{"compound": "amorphous HfO2 with 6.7 OH per nm²", "system": "reaction O-H* + HfCl4 → O-HfCl3* + HCl at a full inhibitor layer of FC6H4NH2 (bound by FC6H4NH2 + OH* → C6H5NF* + H2O; 3.3 per nm²), 1.19 nm² cell, gas at 10 Pa", "method": "transition-state theory on ωB97M-V//r2SCAN+rVV10", "remark": "not checked against measurements; from a constrained structure, not a true saddle; one patch of a glass that a learned potential made; the top may be a constrained point on the way into the layer; with estimated vibrations", "log10 of net reaction events per site per second at 150 °C, disregarding competing reactions": 3.9, "log10 of net reaction events per site per second at 250 °C, disregarding competing reactions": 3.2, "log10 of net reaction events per site per second at 350 °C, disregarding competing reactions": 2.7}
{"compound": "clean Cu(111)", "system": "reaction Hf(OiPr)4 → C12H27HfO4* + H* (by C-H scission; Hf(OiPr)4 = tetraisopropoxohafnium) at a full inhibitor layer of aniline (bound by aniline → C6H6N* + ½ H2; 5.4 per nm²), less one molecule per cell,, 1.48 nm² supercell, gas pressure 10 Pa", "method": "transition-state theory on r2SCAN+rVV10", "remark": "not checked against measurements; assumes that the H is carried off; with estimated vibrations", "log10 of net reaction events per site per second at 150 °C, disregarding competing reactions": -10.8, "log10 of net reaction events per site per second at 250 °C, disregarding competing reactions": -9.5, "log10 of net reaction events per site per second at 350 °C, disregarding competing reactions": -8.5}
{"compound": "methyl-functionalized amorphous SiO2 (model of SiOCH) with 2.8 Si-CH3/nm² and 1.4 OH/nm²", "system": "reaction O-H* + Si(OH)(OtBu)3 → O-Si(OH)(OtBu)2* + tBuOH (Si(OH)(OtBu)3 = tris(tert-butoxy)(hydroxy)silane) at a full inhibitor layer of (dimethylamino)trimethylsilane (bound by SiMe3(NMe2) + H* → SiC3H9* + C2H7N; 0.7 per nm²), 1.45 nm² supercell, gas pressure 10 Pa", "method": "transition-state theory on optB88-vdW//r2SCAN+rVV10", "remark": "not checked against measurements; one patch of a glass that a learned potential made; the slab may have a lower form; with estimated vibrations", "log10 of net reaction events per site per second at 150 °C, disregarding competing reactions": -13.6, "log10 of net reaction events per site per second at 250 °C, disregarding competing reactions": -11.8, "log10 of net reaction events per site per second at 350 °C, disregarding competing reactions": -10.6}
{"compound": "TiN(111) capped with a complete F layer in place of the next N layer", "system": "reaction F* + MoO2Cl2 → MoO2FCl2* (bound by one of its O in the place of that F), 0.93 nm² supercell, gas pressure 10 Pa", "method": "transition-state theory on r2SCAN+rVV10", "remark": "this method missed its lab check on sticking probabilities; a higher saddle may lie on the way; includes a rearrangement of the surface; other bonds change too; the product can fall back, so it assumes a further step that takes 1 s; the saddle may be that of another motion", "log10 of net reaction events per site per second at 150 °C, disregarding competing reactions": 4.0, "log10 of net reaction events per site per second at 250 °C, disregarding competing reactions": 1.1, "log10 of net reaction events per site per second at 350 °C, disregarding competing reactions": -1.2, "log10 of net reaction events per site per second at 450 °C, disregarding competing reactions": -2.8}